- C2SiZr [P3m1, no. 156]: PET-OMat-S (machine-learned potential) (remark: without LO-TO splitting) highest phonon wavenumber at q = 0 (without LO–TO splitting) 811 1/cm
- CaMoO6Zr [P312, no. 149]: MACE-MPA-0 (machine-learned potential) lowest ω_opt(Γ) (< 0 if imaginary) -74.63 1/cm
- Cl3PSr3 [Pm-3m, no. 221]: GW (G0W0 from PBE) calculated Eg^dir 2.857 eV
- AlGaN6Sc4 [C2/m, no. 12]: SevenNet-l3i5 (machine-learned potential) (remark: without LO-TO splitting) highest phonon wavenumber at q = 0 (without LO–TO splitting) 714 1/cm
- Mg2Pb2SeTe3 [Fmm2]: DFT-PBEsol V/N 37.4 A^3/atom
- Ba8H2OSb4 [I4/mmm, no. 139], +1.2% biaxial strain in the (001) plane: PET-OMat-S (machine-learned potential) E_strained − E_unstrained 2.255 meV per atom, average in-plane normal stress (+ tensile, − compressive) 0.820 GPa
- Fe5Co2Pt2Ni [P4/mmm]: WC (remark: doubtful: it includes the strain energy of another functional's geometry) E_f -0.06 eV per atom
- AlN [F-43m, no. 216], +1.6% biaxial strain in the (001) plane: DFT-r2SCAN E_strained − E_unstrained 4.748 meV per atom, average in-plane normal stress (+ tensile, − compressive) 4.456 GPa
- CaClPSr [P4/mmm, no. 123]: WC elastic stiffness constant C44 22.93 GPa
- CdZnO2 [P3m1], on the lattice of MgZnO2: MACE-MPA-0 (machine-learned potential) lowest ω_opt(Γ) (< 0 if imaginary) 35.73 1/cm
- GaIn2SeTe2 [Immm, no. 71], +3% uniaxial strain along [010], other dimensions held: DFT-r2SCAN avg. NN distance rNN 2.926 Å, shortest Ga–neighbor distance in the first coordination shell 2.953 Å, maximum first-shell bond length around gallium 3.146 Å
- In3Ga2AlN6 [P3m1], +4.5% shear strain between [11-20] and [1-100]: DFT-PBEsol E_strained − E_unstrained 6.100 meV per atom, shear stress 3.297 GPa
- BiCu3InNi3 [Pm, no. 6], -0.5% biaxial strain in the (001) plane: DFT-PBEsol lattice parameter a 4.872 Å, b lattice parameter 4.200 Å, c 5.318 Å, ρ 10.54 g/cc, avg. NN distance rNN 2.554 Å, shortest In–neighbor distance in the first coordination shell 2.648 Å
- AlIn5Sb6 [Immm, no. 71]: PET-OMat-S (machine-learned potential) lowest ω_opt(Γ) (< 0 if imaginary) -30.18 1/cm
- MgBi2SnO6 [Cm]: BLYP (remark: doubtful: it includes the strain energy of another functional's geometry) E_f -1.64 eV per atom
- MnNi2Pt [Pmm2, no. 25]: DFT-PBEsol net magnetic moment μ 1.20 μB/atom